Simulation summary

According to rev-vdW-DF2, substitutional Ag replacing one Si atom at a depth of 0.6 Å beneath the Si-terminated hexagonal MoSi2(10-11) surface has a height of Ag relative to the top atomic plane of the clean surface of -0.06 angstrom, an off-center displacement of Ag of 0.52 angstrom, a shortest Ag–Si distance of 2.56 angstrom, a shortest Ag–Mo distance of 2.83 angstrom, a Bader charge on Ag of -0.15 e and a max. host atom displacement of 0.15 angstrom.